Computed values

Formula	Space group	Method	Density of states within about 0.2 eV of the Fermi level [states/eV per atom]
AuLi3	Pm-3m	r²SCAN+SOC	0.318
HfZr3Au2	P4mm	r²SCAN+D3(BJ)-ATM	0.400